Compound; Space group; System; Theory; Remark; Result
borophosphosilicate glass with three B and two P to 14 Si (modelled as Si28B6P4O75); -; reaction Si-O + HBr → Si-Br + H-O of one molecule with one Si-O bond, at one 1.61 Å bond picked as typical, with the attacked Si bonded to 4 O, and the leaving O to 2 Si at an angle of 150° to the bond; r²SCAN+rVV10; "not checked against measurements; the glass is a bond-switching model"; E(pre-reaction complex) − E(empty glass) − E(free molecule) -0.38 eV
interstitial N at the coincidence interface of NiAl(110) with N-terminated wurtzite AlN(000-1); -; one solute atom per 0.93 nm², matched at 8:11 surface cells, rotated by 12.4°, AlN strained by 3.7% and -2.7%; r²SCAN; "this method missed its lab check; an idealized interface, with no sites tried inside the AlN; on the faces it's nearly two separate defects; the conductor would break within itself first; includes a transfer of charge that parted faces wouldn't have"; "Rice-Wang strengthening energy per solute atom (positive = strengthening, negative = embrittling), solute remaining on the AlN surface 0.67 eV; segregation-induced change in W_sep per unit area (solute staying on the AlN fracture surface) 0.12 J m-2"
4H-carborundum; -; pair made of magnesium on the silicon site and phosphorus on the silicon site, 4H polytype, charge 0, C1 symmetry, atom: the defect's P, with 4 C as neighbours; PBEsol at r²SCAN's lattice; -; highest single-atom vibrational wavenumber with all other atoms frozen 552 cm^-1
(101) surface of α-cristobalite SiO2 with 4.9 Q³ silanols/nm²; -; "band of the bend of OH bonded to Hf and Si (mixed with the Si-O stretch of OH bonded to Si; bend of OH bonded to Si; 2 modes per cell) at the reacting site before the step Hf-O-H* + Hf(NMe2)4 → Hf-O-Hf(NMe2)3* + HNMe2 (earlier: HfCl4 binds at O-H and loses Cl as HCl, then H2O replaces the grafted group's Cl with OH, releasing HCl (three times)), 1.6 nm² cell"; GGA-PBEsol; "not checked against measurements; rough, from few k-points"; infrared intensity per cell, sum of the two in-plane polarizations 430 km/mol
hydrolytic cleavage of the silicon–oxygen bond of the SiO2 model compound Si(OH)F2-OSiH3 by H3O⁺ in aqueous acid; -; 4 further explicit waters, etchant at 1 mol/L, associative path; LC-ωPBE-D3(BJ)/SMD//B3LYP-D4; "this method missed its lab check; in ωB97M-V/SMD it lies below a neighboring minimum, so is no barrier from that side; probably too high, as the hydronium must stay beside the bond"; "ΔG(separated reactants → TS2) at 25 °C (H transfer) 48.0 kJ mol⁻¹; free energy of the third activated complex (H transfer) relative to the sum of the individual reactant free energies at 25 °C 48.9 kJ mol⁻¹"
beta-gallia; C2/m, No. 12; pair made of aluminum on the gallium site and titanium on the gallium site, charge 0, spin 1/2, on the Ga site with 6 O at a mean 2.00 Å and the Ga site with 6 O at a mean 2.00 Å, about C1 symmetry, nucleus: Ti with 6 O at 1.96 to 2.15 Å, part of the defect and with the most spin; DD-PBE0 on HSE06 geometries; not checked against measurements; CQ(⁴⁷Ti) 36.0 MHz
antipolar orthorhombic (Pbca) Hf0.5Zr0.5O2 with Ga on 9.38% of the cation sites and V on 9.38% of the cation sites; -; stress-free, one quasi-random Hf13Zr13Ga3V3O64 cell; HSE06 on r²SCAN+rVV10 geometries; not checked against measurements; "highest occupied level relative to that of the polar Pca2_1 phase, aligned at the anions 0.10 eV; lowest unoccupied level relative to that of the polar Pca21 phase, aligned at the anions -0.03 eV"
Mo(110)-supported Re3 cluster; -; lowest form found, unreacted with the surface; GGA-PBEsol; the same calculation in r2SCAN+rVV10 missed its lab check; "average adatom–adatom binding energy per atom of the cluster, isolated-adatom reference (positive = attractive) 0.23 eV; adatom detachment energy (one atom, final state an isolated adatom) 0.53 eV; energy per atom relative to the bulk metal 1.26 eV; cohesive energy per atom of the adsorbed cluster, including its bonding to the surface, vs. free atoms (positive = bound) 7.53 eV"
bixbyite indium sesquioxide; Ia-3, No. 206; carbon on the oxygen site, charge +3, spin 1/2, about C1 symmetry, nucleus: In with 5 O at 2.09 to 2.18 Å, 4.19 Å from the atom with the most spin; r²SCAN on HSE06 geometries; "this charge is never the stable one; the isotropic part lacks core polarization"; "¹¹⁵In isotropic hyperfine constant 71.3 MHz; b(¹¹⁵In) (A∥ = a + 2b) 1.68 MHz"
P on Si's site near the interface of SiO2 on Si0.75Ge0.25(001) strained to Si; -; 1.1 Å into the amorphous SiO2 from interface 1, at a site bonded to 4 O, Fermi level at the VBM of Si0.75Ge0.25, against black P and Si; r²SCAN; "one site in one model; not checked against measurements"; "formation energy of the defect with charge q = +1 3.39 eV; formation energy of the defect with charge q = 0 4.71 eV; formation energy of the defect with charge q = -1 4.60 eV"
amorphous In-Zn oxide (In:Zn = 1:5); -; "In atom (bonded to 6 O; 2.76 Å from the defect) at interstitial H (charge +1; as a hydroxyl; nearest metals Zn at 2.2 Å, Zn at 2.4 Å, Zn at 2.6 Å, Zn at 2.7 Å and In at 2.8 Å)"; HSE06 on r²SCAN geometries; "such values missed their lab check, which had only other elements; a learned potential made the glass"; indium-115 quadrupolar coupling C_Q -100 MHz
Y- and V-codoped o-ZrO2 (Pca2₁), Y at 3.12% and V at 3.12% of the cation sublattice; -; stress-free, one quasi-random Zr30YVO64 cell, uniform polarization reversal with the polar and spacer layers swapping roles; HSE06 on r²SCAN+rVV10 geometries; not checked against measurements; ΔEsw (switching barrier) 24.9 meV per formula unit
iridium monosilicide; Pnma, No. 62; nickel diffusion via vacancies, on Ir's site, paired with a vacancy of Ir, axes b < a < c; RPBE on r²SCAN geometries; "not checked against measurements; an upper bound; activation energies built on it missed their lab check"; "migration energy along [010] 2.73 eV; upper-bound migration barrier for diffusion in the (100) plane 2.73 eV; upper bound on the migration barrier for three-dimensional diffusion 2.82 eV; peak energy of the highest impurity–vacancy exchange step, measured from the most strongly bound impurity–vacancy pair 2.28 eV"
*CHCCHCHO + *O → *CHCCHCO + *OH on Rh(100); -; -; rev-vdW-DF2; -; "breaking C-H bond distance at the TS 1.47 Å; TS H···O distance (bond formation) 1.18 Å; TS imaginary mode frequency with a frozen slab (absolute value) 1267 cm^-1; net Bader charge on the adsorbate in the activated complex -1.26 e; ZPE difference between transition state and initial state -0.14 eV"
OSG network (SiCOH) of composition Si22C22O33H66 with as many CH3 groups as silicon atoms; -; reaction Si-CH3 + CH3OH → Si-OCH3 + CH4 of one molecule with one Si-CH3 bond, lowest found in a search over such bonds; r²SCAN+rVV10; "this method missed its lab check on reaction energies; the glass is a bond-switching model"; reaction energy E_rxn (w.r.t. the isolated molecule and bare glass, by-product outgassed, negative if downhill) -1.40 eV
BiSbTe3; P2/m, No. 10; hydrogen in an interstitial position, an ordered alloy, in the growth that favours it most, with chemical potentials relative to the elements of -0.71 eV for H; r²SCAN+rVV10 with HSE06 band edges; "an unsure finite-size correction; a lower state may be missing; not checked against measurements"; "formation energy at the VBM for charge state +1 1.29 eV; formation energy at the VBM for charge state -1 2.33 eV; formation energy with the Fermi level at midgap 1.59 eV"
diamond (carbon); -; beryllium at a substitutional site, charge +1, spin 3/2, about Td symmetry, nucleus: C with 4 C at 1.51 to 1.55 Å, 2.53 Å from the atom with the most spin, mean of 12 alike; r²SCAN on HSE06 geometries; in a test radical the isotropic part was over 25% off the all-electron value; "A_iso(¹³C) -1.17 MHz; axial component b of the carbon-13 hyperfine tensor (A∥ = a + 2b) 1.15 MHz"
gallium(III) arsenide; -; pair made of boron on the gallium site and hydrogen in an interstitial position, charge +1, Cs symmetry; r²SCAN; the structure may be metastable in r2SCAN; "defect bond length d_H-As from a single-k-point calculation in the 64-site supercell 1.539 Å; ⟨d(B–As)⟩ (defect B, 4 neighbors, 64-site cell, 1 k-point) 2.159 Å; total spin magnetic moment 0 μ_B"
titanium monocarbide; Fm-3m, No. 225; iron diffusion via vacancies, on Ti's site, paired with a vacancy of Ti; RPBE on r²SCAN geometries; -; magnetic moment of Fe at the transition state 1.45 μ_B
titanium silicocarbide; P63/mmc, No. 194; molybdenum on the titanium site, the lowest of the inequivalent sites; optB86b-vdW on r²SCAN geometries; not checked against measurements; solution energy of Mo relative to bulk Mo and bulk Ti 1.10 eV
copper; Fm-3m, No. 225; randomly distributed substitutional I on Cu sites, 5.8 per 100 lattice sites; GGA-PBEsol; "the lattice partly rebuilt itself on relaxing; a cell changed shape, which a film might not allow; not fully relaxed"; "smallest nearest-neighbour separation between iodine atoms 3.08 Å; d_min(I–Cu) 2.49 Å; smallest nearest-neighbour separation between copper atoms 2.29 Å"
wurtzite AlN; P63mc; Cr on Al's site, charge +2, spin 1/2, about Cs symmetry, nucleus: Cr with 4 N at 1.79 to 1.81 Å, part of the defect and with the most spin; PBEsol on HSE06 geometries; not checked against measurements; chromium-53 nuclear quadrupole coupling constant (NQCC) -26.0 MHz
m-zirconium oxide; -; pair made of carbon on the oxygen site and niobium on the zirconium site, charge 0, spin 1/2, on the O site with 4 Zr at a mean 2.21 Å, about C1 symmetry, nucleus: O with 3 Zr at 2.15 to 2.27 Å and 1 Nb at 2.23 Å, 2.54 Å from the atom with the most spin; HSE; this charge is never the stable one; "¹⁷O HFC principal value Aii (lowest in magnitude) -14.1 MHz; intermediate-magnitude principal value of the ¹⁷O hyperfine tensor -14.6 MHz; largest-magnitude principal value of the ¹⁷O hyperfine tensor -45.7 MHz; core-polarization contribution to the ¹⁷O isotropic hyperfine coupling constant 8.16 MHz"
IGZO; R3m, No. 160; rhodium on the gallium site; HSE; "less sure for a partly filled d or f shell; a charge may not be stable; the host's gap may be too narrow"; transition level ε(2+/+) measured from the VBM 0.17 eV
pre-reactive complex for gas-phase ligand exchange between Al(CH3)2Cl and SiH2I2 to form Al(CH3)2I and SiH2ClI; -; singlet; r²SCAN-D4//ωB97X-D3(BJ); not checked against measurements; ΔH(298 K) relative to separated reactants -29.3 kJ mol⁻¹
the transition state of the gas-phase reaction MoH2Cp2 + C6H5OH → MoH2(OC6H5)Cp + CpH; -; "singlet path; second reactant: a molecular model of a phenolic hydroxyl; surface modeled: an oxidised carbon mask, or a resist"; ωB97X-D3(BJ); -; "imag. freq. (abs. value) 1324 cm^-1; net Hirshfeld charge on the first reactant moiety 0.12 e"
SiH(CH3)3* → Si(CH3)3* + H* on Ir(111) precovered with 7.8 CH3/nm²; -; 1.03 nm² cell; optB88-vdW//rev-vdW-DF2; "the same calculation in rev-vdW-DF2 missed its lab check on clean surfaces' barriers; the barrier may be too high, as the path starts above the reactants' lowest state; the layer rearranges into a higher form than its reference, and a lower one may exist"; "activation energy from the adsorbed reactant 1.65 eV; apparent activation barrier, referenced to the gas-phase reactant 1.22 eV"
amorphous Ga-Zn oxide (Ga:Zn = 1:5); -; O atom (neighbours Ga at 1.80 Å (which has 4 O), Zn at 1.89 Å (4 O), Zn at 1.98 Å (4 O)), defect-free, quenched sample 3, 1 eV broadening, energy scale calibrated to ZnO's measured peak; LAK with a full core hole on r²SCAN geometries; "such values missed their lab check; a learned potential made the glass"; "O K-edge absorption onset at a cross section of 0.25 Mb 531.95 eV; center of mass of the O K-edge XAS spectrum between 528 and 548 eV 538.50 eV; 1st peak energy in O K-XANES (of 2 peaks) 536.3 eV; O K-edge photoabsorption peak location (no. 2 of 2) 544.9 eV"
otherwise Cl-terminated Ge(001)-2×1; -; band of the antisymmetric Si-H stretch of SiH3 bonded to Ge (2 modes per cell) at the reacting site after the step SiH4(g) → SiH3* + H* (at the two atoms of one dimer (bare Ge and bare Ge)), 2.6 nm² cell; r²SCAN+rVV10; the product may have lower forms; "mean length of the bonds involved in the stretch 1.478 Å; axial component of the bond's Cartesian interatomic force constant 17.4 eV/Å²"
2-atom Rh cluster on the β-Si3N4(10-10) surface with NH2 and NH groups at 4.5 and 4.5 per nm², respectively; -; lowest form found, unreacted with the surface; HSE06+D3(BJ)//r²SCAN+rVV10; "the same calculation in r2SCAN+rVV10 missed its lab check; an atom lies within the surface; may include a change of the surface itself"; "average adatom–adatom binding energy per atom of the cluster, isolated-adatom reference (positive = attractive) 0.27 eV; adatom detachment energy (one atom, final state an isolated adatom) 0.54 eV"
Y- and Mo-codoped o-HfO2 (Pca2₁), Y at 6.25% and Mo at 3.12% of the cation sublattice; -; stress-free, one quasi-random Hf29Y2MoO64 cell, uniform polarization reversal with the polar and spacer layers swapping roles; LDA; "the same calculation in r2SCAN+rVV10 missed its lab check; another path to the same state is lower; real films switch at far lower fields"; "forward-switching intrinsic Ec, from the steepest gradient of the energy–polarization path 18.3 MV/cm; backward intrinsic coercive field (maximum-slope estimate from the switching path) 18.8 MV/cm"
V_O carrying 2 extra H atoms near the amorphous Al2O3/orthorhombic Hf0.5Zr0.5O2(100) interface; -; 0.7 Å into the amorphous Al2O3 from interface 1; HSE; one site in one model; "integrated spin density in charge state +1 1 μ_B; largest Hirshfeld atomic magnetic moment, on Zr, in charge state +1 0.36 μ_B"